Calculated properties

According to HISS, Au8In (I4/mmm, no. 139) has an atomic volume of 18 Å³ per atom.

According to PBEsol+DMFT, Ti2CrCo (Fm-3m) has a highest long-lived on-site d-electron moment in the paramagnetic (PM) phase of 0.861 μ_B and a maximum short-time (τ = 0) d-shell moment of 2.105 μ_B.